First-principles data

ordered CuGaSe0.5S0.5Te (C2) by HSE06 hybrid DFT → ω$_{max}$(Γ) of the simulation cell 311.0 cm-1, excess enthalpy over a mechanical mixture of I212121 CuGaSTe and I212121 CuGaSeTe -1.297 meV atom⁻¹
Zr$_4$CN (No. 65) by PET-OMAD-S (machine-learned potential) → cell volume per atom 16.1 A^3/atom